Simulation summary

Task: estimate the GGA-PBEsol result for orthorhombic Ta<sub>2</sub>NbC<sub>3</sub> [Immm] (remark: without LO-TO splitting).
Answer: highest phonon wavenumber at q = 0 (without LO–TO splitting) 644 cm-1

Q: What does rev-vdW-DF2 give for Ta on the Ti site in cubic STO (1/7 substitution) (remark: doubtful)?
A: The total spin magnetic moment of the cell is 0.309 μ_B and the highest spin magnetic moment among all atomic sites is 0.046 μ_B.